DFT results

crystal & case & theory & remark & result \\
\hline
the aqueous cleavage of the Si-N bond of Si(NHSiH3)2(NH2)-NHSiH3 (a cluster model of silicon nitride) by HF2⁻ with NH4⁺ & 3 further explicit waters, etchant at 1 mol/L, its parts already together, associative path & ωB97M-V/SMD//B3LYP-D4 & this method missed its lab check & E$_{el}$(INT3, adduct) − E$_{el}$(separated reactants) -80.4 kJ mol⁻¹; electronic energy of TS4 (Si–N bond cleavage) relative to the separated reactants -64.9 kJ mol⁻¹; electronic energy of the exit-channel complex relative to the separated-reactant asymptote -120.4 kJ mol⁻¹ \\
aqueous cleavage of the Si-O bond of Si(NH2)(OH)2-OSiH3 (a cluster model of silicon oxynitride) by HO2⁻ (keeping its O-O bond) & with 3 extra explicit water molecules and 1 M etchant, via an associative route & ωB97M-V/SMD//B3LYP-D4 & this method missed its lab check & E$_{el}$(INT3, adduct) − E$_{el}$(separated reactants) -83.7 kJ mol⁻¹; electronic energy of TS4 (Si–O bond cleavage) relative to the separated reactants -49.5 kJ mol⁻¹; electronic energy of the exit-channel complex relative to the separated-reactant asymptote -103.8 kJ mol⁻¹ \\
H$_3$O⁺-assisted hydrolytic cleavage of the Ge–O linkage of Ge(OH)$_3$-OSiH$_3$ (a molecular model of SiGe oxide) in water & with 4 extra explicit water molecules and 1 M etchant, via an associative route & ωB97M-V/SMD//B3LYP-D4 & this method missed its lab check; probably too high, as the hydronium must stay beside the bond & E$_{el}$(INT3, adduct) − E$_{el}$(separated reactants) -25.2 kJ mol⁻¹; electronic energy of TS4 (Ge–O bond cleavage) relative to the separated reactants -23.7 kJ mol⁻¹; electronic energy of the exit-channel complex relative to the separated-reactant asymptote -31.0 kJ mol⁻¹ \\
the aqueous cleavage of the Si-N bond of Si(NH2)(OH)2-NH2 (a cluster model of silicon nitride) by HF with HCl & 3 further explicit waters, etchant at 1 mol/L, its parts already together, associative path & ωB97M-V/SMD//B3LYP-D4 & this method missed its lab check & E$_{el}$(INT3, adduct) − E$_{el}$(separated reactants) -203.2 kJ mol⁻¹; electronic energy of TS4 (Si–N bond cleavage) relative to the separated reactants -145.0 kJ mol⁻¹; electronic energy of the exit-channel complex relative to the separated-reactant asymptote -244.5 kJ mol⁻¹ \\
aqueous cleavage of the Si-O bond of Si(CF$_3$)(OH)$_2$-OSiH$_3$ (a cluster model of a low-k film or a silane's monolayer) by water (helped by H$_3$PO$_4$) & with 3 extra explicit water molecules and 1 M etchant, via an associative route & ωB97M-V/SMD//B3LYP-D4 & this method missed its lab check & E$_{el}$(INT3, adduct) − E$_{el}$(separated reactants) -31.8 kJ mol⁻¹; electronic energy of TS4 (Si–O bond cleavage) relative to the separated reactants -26.1 kJ mol⁻¹; electronic energy of the exit-channel complex relative to the separated-reactant asymptote -37.8 kJ mol⁻¹ \\
aqueous reaction Si(NH$_2$)F$_2$-NHSiH$_3$ + H$_2$F$_3$⁻ (Si–N scission, SiN_x cluster model) & with 3 extra explicit water molecules and 1 M etchant, via an associative route & ωB97M-V/SMD//B3LYP-D4 & this method missed its lab check & E$_{el}$(INT3, adduct) − E$_{el}$(separated reactants) -122.4 kJ mol⁻¹; fourth transition-state electronic energy relative to separated reactants (3×H transfer) -83.5 kJ mol⁻¹; ΔE(INT4, adduct) vs. separated reactants -168.9 kJ mol⁻¹; electronic energy of the fifth transition state (Si–N bond breaking) relative to the isolated reactants -130.6 kJ mol⁻¹; electronic energy of the exit-channel complex relative to the separated-reactant asymptote -199.9 kJ mol⁻¹ \\